DFT results

the gas-phase dissociative ionization e⁻ + AsH2(NH2) → AsH(NH2)⁺ + H + 2 e⁻ was studied in PBE0-D3(BJ)//ωB97X-D3(BJ) (remark: not checked against measurements), where its 0 K thermochemical threshold energy equals 10.24 eV.